First-principles data

We ran r2SCAN on Ac2(CN2)NI (space group Cmmm) and found that its mean Ac Bader volume is 24.2 Å3, its mean C Bader volume is 6.9 Å3, its mean N Bader volume is 18.3 Å3 and its mean I Bader volume is 41.7 Å3. When Li4MnCr3O8 (space group C2/m) is calculated with r²SCAN+U, the mean Li Bader volume is 2.9 Å3, the mean Mn Bader volume is 7.6 Å3, the mean Cr Bader volume is 7.5 Å3 and the mean O Bader volume is 12.4 Å3.